Task: estimate the GGA-PBEsol result for AgCu2Sn2 in C2/m.
Answer: shortest interatomic distance 2.604 Å

Task: estimate the GGA-PBEsol result for copper germanium selenide in Cc, No. 9.
Answer: shortest interatomic distance 2.368 Å

Q: What does r2SCAN meta-GGA give for Cd$_2$CaC$_3$N$_6$ in C2/m, No. 12?
A: The shortest interatomic distance is 1.230 Å.

Q: What does GGA-PBEsol give for Sc$_3$In$_2$GaN$_6$ (scandium indium gallium nitride) in C2/m, No. 12?
A: The shortest interatomic distance is 2.193 Å.

Q: What does r2SCAN meta-GGA give for Sc$_5$InN$_6$ (scandium indium nitride) in C2/m, No. 12?
A: The shortest interatomic distance is 2.206 Å.

Task: estimate the GGA-PBE result for tricobalt tetraselenide in C2/m, No. 12.
Answer: shortest interatomic distance 2.342 Å

Q: What does GGA-PBE give for W3Mo4 in C2/m?
A: The shortest interatomic distance is 2.739 Å.

Q: What does r2SCAN meta-GGA give for AlB$_2$N$_3$ in Cc, No. 9?
A: The shortest interatomic distance is 1.431 Å.

Q: What does GGA-PBE give for α-PdBi$_2$?
A: The shortest interatomic distance is 2.882 Å.

Q: What does GGA-PBEsol give for SrCa$_3$O$_4$ (strontium calcium oxide) in C2/m, No. 12?
A: The shortest interatomic distance is 2.356 Å.

Task: estimate the r2SCAN meta-GGA result for GaAl$_2$InAs$_3$Sb in Cm, No. 8.
Answer: shortest interatomic distance 2.453 Å

Task: estimate the GGA-PBEsol result for Ti$_4$MoN$_5$ (titanium molybdenum nitride) in C2/m, No. 12.
Answer: shortest interatomic distance 2.057 Å

Task: estimate the GGA-PBEsol result for Ir2SbAsS2 in P21.
Answer: shortest interatomic distance 2.374 Å

Task: estimate the GGA-PBEsol result for Sc2InN3 in C2/m.
Answer: shortest interatomic distance 2.189 Å

Q: What does GGA-PBEsol give for RhCuAl2 in C2/m?
A: The shortest interatomic distance is 2.553 Å.

Task: estimate the GGA-PBE result for the (110) surface of cubic CsO$_4$Cl (t$_{film}$ = 8.6 Å).
Answer: shortest interatomic distance 1.460 Å

Task: estimate the GGA-PBE result for HZO in P2$_1$/m, No. 11.
Answer: shortest interatomic distance 2.070 Å

Task: estimate the GGA-PBEsol result for Bi$_2$Sb$_2$Se$_3$Te$_3$ in C2/m, No. 12.
Answer: shortest interatomic distance 2.744 Å

Q: What does DFT-LDA give for the Ru-Ni compound RuNi in C2/m, No. 12?
A: The shortest interatomic distance is 2.500 Å.

Q: What does GGA-PBEsol give for GaPN$_2$O in Cm, No. 8?
A: The shortest interatomic distance is 1.567 Å.

Q: What does GGA-PBEsol give for Pb$_2$SSe in P2/m, No. 10?
A: The shortest interatomic distance is 2.952 Å.

Q: What does GGA-PBEsol give for hafnium titanate in P2$_1$/m, No. 11?
A: The shortest interatomic distance is 1.788 Å.

Task: estimate the GGA-PBEsol result for the Co-Cu compound CoCu in P2/m, No. 10.
Answer: shortest interatomic distance 2.416 Å

Q: What does GGA-PBE give for PbGe$_5$ (lead germanide) in C2/m, No. 12?
A: The shortest interatomic distance is 2.456 Å.

Task: estimate the GGA-PBEsol result for WCrSi4 in C2/m.
Answer: shortest interatomic distance 2.512 Å

Task: estimate the GGA-PBE result for Cd$_3$Zn$_2$S$_5$ (cadmium zinc sulfide) in Cm, No. 8.
Answer: shortest interatomic distance 2.356 Å

Q: What does GGA-PBE give for FeNiSi$_2$ (iron nickel silicide) in P2$_1$, No. 4?
A: The shortest interatomic distance is 2.286 Å.

Task: estimate the GGA-PBEsol result for CoNiAl5 in Cm.
Answer: shortest interatomic distance 2.482 Å

Q: What does GGA-PBEsol give for Re$_2$SiGe in P2$_1$, No. 4?
A: The shortest interatomic distance is 2.403 Å.

Q: What does GGA-PBEsol give for the (110) surface of Co-Ag compound CoAg in P4/nmm, No. 129 (t$_{film}$ = 3.9 Å) (remark: doubtful)?
A: The shortest interatomic distance is 2.201 Å.

Task: estimate the GGA-PBEsol result for GeSi$_2$N$_4$ in P2$_1$/m, No. 11.
Answer: shortest interatomic distance 1.736 Å

Q: What does GGA-PBEsol give for the Fe-Co compound Fe$_4$Co in C2/c, No. 15?
A: The shortest interatomic distance is 2.363 Å.